crystal; symmetry; theory; result
Nb2 Pd1 Ta8; C2/m, monoclinic; r2SCAN meta-GGA; E_form -0.07 eV/atom
Cu1 Pt2 Ti1; I4/mmm, tetragonal; r2SCAN meta-GGA; computed energy gap 0.00 eV